| compound | space group | case | theory | remark | result |
|---|---|---|---|---|---|
| Au2IrO3 | No. 12 | - | DFT (r2SCAN) | - | formation enthalpy -0.4 eV/atom |
| Cu5NbO4 | No. 2 | - | DFT (r2SCAN) | - | volume 13 A^3/atom |
| K5Sr4Ta5Tc4O27 | No. 123 | - | hybrid DFT (HSE06) | - | calculated lowest direct bandgap 1.40 eV |
| In2MoO3 | P3 | - | DFT (r2SCAN) | - | magnetic moment per atom 0.0 μB/atom |
| PdTi2O6 | No. 136 | without spin polarization | DFT (r2SCAN) | - | formation enthalpy -2.3 eV/atom |
| Tl5PbSi3 | No. 15 | - | DFT (r2SCAN) | - | formation enthalpy 0.0 eV/atom |
| Fe6RuAl8 | No. 123 | - | DFT (r2SCAN) | - | ρ 5.42 g cm⁻³; cohesive energy 4.45 eV/atom; D(E_F) 0.529 per eV per atom |
| Cu4In3AlSe8 | P1 | - | DFT (r2SCAN) | - | bulk modulus B_0 64 GPa |
| Ca4CoN4 | No. 87 | - | DFT (r2SCAN) | - | bulk modulus B_0 76 GPa |
| Na2Mg(SO3)2·2H2O | No. 2 | - | derived from the RPA on the volume (on PBEsol's orbitals) | - | density calculated in the random-phase approximation 2.27 g cm⁻³ |
| Co3PdCu4 | P4/mmm | double counting: fixed, bands: pbesol, kelvin: 600 | PBEsol+DMFT at 600 K with a fixed double counting | - | DMFT magnetic-ion character of the band-edge states (lesser of the two edge values, 0 if there is no gap or a broad band defines it) 0.00 % |
| La2VO5 | P212121 | - | r2SCAN+U | the magnetic order is undecided | maximum magnetic moment on an individual atom 0.74 μB; magnetization 0.11 T; energy of the lowest non-ferromagnetic order relative to the ferromagnetic state 1 meV per magnetic atom |